## In3Al2As5 (space group Cm), neutral Al interstitial, 30-atom cell
PBE results
max. displacement of host atoms: 0.122 Å